Calculated properties

* Σ41 (338)[1-10] symmetric tilt grain boundary in bcc W: r²SCAN shortest tungsten-tungsten distance 2.51 Å